DFT results

r2SCAN predicts that the Ni-F complex formed by replacing two Cu atoms with one Ni and one F in copper (Cu) (Fm3̄m) (108-site supercell, 2.07 Å apart, on lattice sites 2.53 Å apart, sharing 4 host neighbours) has a closest F-Cu contact of 2.30 angstrom and a F off-site displacement of 0.50 angstrom.